First-principles data

## 3C-SiC (#216), iron at the carbon position
DD-RSH-CAM results
distance from the Fe atom to its nearest neighbour, C (charge +3): 2.08 Å
displacement of the Fe atom from the lattice site (charge +3): 1.44 Å
distance from the Fe atom to its nearest neighbour, Si (charge +2): 2.19 Å
displacement of the Fe atom from the lattice site (charge +2): 1.01 Å
distance from the Fe atom to its nearest neighbour, Si (charge +1): 2.13 Å
displacement of the Fe atom from the lattice site (charge +1): 1.09 Å